Computed values

## AlP(111)A/MgBr2(0001) heterojunction, coincidence cell 2
r2SCAN+rVV10 with HSE06 band edges results
valence-band offset (AlP minus MgBr2): 3.30 eV
conduction-band offset (AlP minus MgBr2): 0.105 eV